Al$_6$ScBP$_8$ (P3m1); TPSS; computed band gap: 0.9 eV
B2 InPd, +3.6% biaxial strain parallel to (110); PET-OMat-S (machine-learned potential); mean atomic volume: 19 A^3/atom
InCd$_2$AgS$_4$ (I$\bar{4}$2m); revM06; computed minimum direct band gap: 3.155 eV
CsBaBi (P4/nmm), at 3 GPa; r²SCAN; elastic constant C$_{13}$: 19.11 GPa; elastic constant C$_{33}$: 34.67 GPa; elastic constant C$_{44}$: 0.96 GPa; Poisson's ratio (Hill): 0.420; polycrystalline longitudinal sound velocity: 2.196 km s⁻¹; transverse elastic wave velocity in the polycrystal: 0.814 km s⁻¹
Ni$_8$Pt$_2$FeMn$_5$ (P$\bar{1}$); DFT-LDA; N(E) within ~0.4 eV of E$_F$: 1.381 states/eV per atom; electron spin polarization in an energy window around E$_F$: 13.67 %; maximum local spin moment: 2.921 μB
NpSeO$_5$, free-standing 2D crystal; SOGGA; electron affinity χ: 5.4 eV
BiAu (P2$_1$/m); LDA (VWN); N(E) within ~0.2 eV of E$_F$: 0.397 states/eV per atom; ⟨v$_F$⟩: 10.09 10⁵ m/s
GaCuSO (R3m); GGA-PBEsol; lowest optical phonon frequency at Γ (imaginary shown as negative): 79.19 cm^-1
ordered Cd$_{0.4}$Zn$_{0.6}$Se$_{0.6}$Te$_{0.4}$ (R3m), at 1.5 gigapascals; r²SCAN; mean atomic volume: 27 A^3/atom
Al$_4$Cu$_2$Ti$_3$ (C2/m); PET-OMAD-S (machine-learned potential); E$_f$: -0.3 eV per atom
gamma-Ge$_3$N$_4$; AK13; electron effective mass m*: 0.22 mₑ
SnNi3S4 (P-43m); GGA-PBEsol; calculated density: 5.360 g cm⁻³; ⟨d$_{NN}$⟩: 2.340 Å; a-axis length: 5.079 Å; ⟨d⟩ from the Sn site to its 4 NNs: 2.499 Å